When NiPdZn₁₀ (#44) (+2.25% uniaxial strain along [010], other dimensions held) is calculated with DFT (LDA), the average DOS within approximately ±0.4 eV of the Fermi level is 0.286 states/eV per atom.